Simulation summary

Formula; Symmetry; System; Theory; Lowest Γ-point phonon frequency excluding acoustic modes (imaginary reported as negative) [cm⁻¹]
InVSe2; P-6m2; -; GGA-PBEsol; 18.55
SrRh2As2; I4/mmm; +2.4% uniaxial strain along [001]; HSE; 91.70
PbSi3CGe3; Amm2; +2.25% biaxial strain in the (010) plane, other dimensions held; HSE; 53.77
La6N2Se3S; C2; -; GGA-PBEsol; 36.39
IrAg7; Fm-3m; -; HISS; 75.95
A15 niobium-tin; -; uniaxially strained by -2% along [111]; GGA-PBEsol; 88.55
La-Pd-Cu-Zn compound LaPdCuZn; R3m, No. 160; ε_biax = -3.6% in the (11-20) plane, all other strains zero; GGA-PBEsol; 94.03
L12 MnPd3; Pm-3m, No. 221; -; GGA-PBEsol; 147.4